Simulation summary

formula; space group; theory; formation energy [eV per atom]
Nb2WGe6; C222; mBEEF; -0.22